Simulation summary

The reaction N-H* + GeH4 → N-GeH3* + H2 (first ligand exchange) on β-Si3N4(0001) with 6.0 NH2 and 6.0 NH per nm² (1.50 nm² cell) was studied in r2SCAN+rVV10, where its highest occupied level of the slab (before the step, relative to vacuum) equals -4.24 eV, its lowest unoccupied level of the slab (before the step, relative to vacuum) equals -0.54 eV and its change in the cell's outward dipole (at the transition state, from the surface before the step) equals -0.45 e Å.

The reaction O-Ta(NMe2)4* → O-Ta(NMe2)2(NMeCH2)* + HNMe2 (hydrogen transfer between ligands; following O-H* + Ta(NMe2)5 → O-Ta(NMe2)4* + HNMe2; the grafted Ta is bonded to one O of the surface) on (101) surface of α-cristobalite SiO2 with 4.9 Q³ silanols per nm² (cell area 1.63 nm²) was studied in r2SCAN+rVV10, where its highest occupied level of the slab (before the step, relative to vacuum) equals -5.08 eV, its lowest unoccupied level of the slab (before the step, relative to vacuum) equals -1.26 eV and its change in the cell's outward dipole (at the transition state, from the surface before the step) equals -0.16 e Å.